{"compound": "corundum (aluminum oxide)", "system": "substitutional Hf on the Al site paired with substitutional La on the Al site (Hf_Al–La_Al), charge 0, spin 1/2, about C3 symmetry, nucleus: O with 4 Al at 1.85 to 1.99 Å, 3.49 Å from the atom with the most spin, mean of 3 alike", "method": "hybrid DFT (HSE06)", "¹⁷O HFC principal value Aii (lowest in magnitude) [MHz]": -1.16, "¹⁷O HFC principal value Aii (second largest in magnitude) [MHz]": -1.22, "oxygen-17 hyperfine interaction tensor eigenvalue farthest from zero [MHz]": -2.24, "core contribution to the ¹⁷O Fermi contact term [MHz]": 0.09}